Computed values

Compound & Symmetry & Theory & Result \\
\hline
MoMn$_4$Al & F$\bar{4}$3m, #216 & r²SCAN & Mo-4d N(E$_F$) per eV per Mo atom 0.62; Mn-3d N(E$_F$) per eV per Mn atom 0.61; Al-3p N(E$_F$) per eV per Al atom 0.18 \\
Ba$_2$GeSb$_4$S$_{10}$ & P4$_2$/mbc, #135 & r2SCAN+rVV10 & B/G 1.41; longitudinal wave speed c$_L$ 3.42 km/s; transverse wave speed c$_T$ 2.07 km/s; mean sound speed 2.28 km/s; characteristic Debye temperature Θ 230 K; minimal lattice thermal conductivity (k$_{min}$) 0.48 W m-1 K-1 \\
Sr$_3$LaAg$_4$ & P4/mmm, #123 & r²SCAN & average QTAIM charge of Sr 1.29 e; average QTAIM charge of La 1.34 e; average QTAIM charge of Ag -1.30 e \\
BaGe$_7$N$_{10}$ & Pc, #7 & r²SCAN & per-atom electron population of the occupied N(2p) states 4.4; nitrogen 2p band centre (filled states only, valence band top at zero) -2.94 eV \\